DFT results

CuInP2S6-type monolayer of AgBiP2Se6 at the transition state of uniform reversal with its dipole like the polar form's, polar state with its dipole up, applied field given as D/ε0, vertical, positive upward, ions clamped by DFT (LDA) (remark: not checked against measurements) => energy relative to its polar form at -2 V/nm 61.56 meV per 10-atom cell, energy relative to its polar form at -1 V/nm 65.90 meV per 10-atom cell, energy relative to its polar form at -0.4 V/nm 68.42 meV per 10-atom cell, energy relative to its polar form at 0 V/nm 70.06 meV per 10-atom cell, energy relative to its polar form at 0.4 V/nm 71.68 meV per 10-atom cell, energy relative to its polar form at 1 V/nm 74.05 meV per 10-atom cell